WC predicts that a freestanding sheet of GeSb₂Te₄ (remark: doubtful) has an electron affinity χ of 4.2 eV.
HSEsol predicts that a freestanding sheet of BN has an electron affinity χ of 0.9 eV.
LAK predicts that a freestanding sheet of GeS (on the lattice of GeSe) has an electron affinity χ of 3.2 eV.
DFT (PBEsol) predicts that a sheet of PtTe2 (+4% biaxial strain in its plane) has an electron affinity χ of 4.2 eV.
DFT (PBEsol) gives a freestanding sheet of GeSb₂SeTe₃ (-1.5% biaxial strain in its plane) (remark: doubtful) an electron affinity χ of 4.5 eV.
PW91 predicts that a sheet of ZnSnBr6 (+2% biaxial strain in its plane) has an electron affinity χ of 5.3 eV.
DFT (PBE) predicts that a freestanding sheet of Bi₃SbSe₆ (remark: doubtful) has an electron affinity χ of 5.1 eV.
DFT-LDA predicts that a freestanding sheet of SnBiSbTe₄ (+3% uniaxial strain in its plane, at right angles to a shortest lattice vector) has an electron affinity χ of 4.8 eV.
DFT (PBE) gives a sheet of WTeSe (remark: doubtful) an electron affinity χ of 4.6 eV.
SCAN gives a freestanding sheet of GeP an electron affinity χ of 4.0 eV.
PBEsol+D3 gives a freestanding sheet of BiSbTe₃ (remark: doubtful) an electron affinity χ of 4.3 eV.
PBE0@PBE gives a freestanding sheet of PbSnO₂ (+1% biaxial strain in its plane) (remark: doubtful) an electron affinity χ of 2.6 eV.
revPBE gives a sheet of MoSeTe (-0.75% uniaxial strain in its plane, at right angles to a shortest lattice vector) (remark: doubtful) an electron affinity χ of 4.2 eV.
DFT (PBEsol) predicts that a freestanding sheet of HfSSe has an electron affinity χ of 5.1 eV.
DFT (PBEsol) predicts that a freestanding sheet of InBiNb₂S₄Se₄ (remark: doubtful) has an electron affinity χ of 5.3 eV.
HSE06 hybrid DFT gives a freestanding sheet of ZrS₂ an electron affinity χ of 5.0 eV.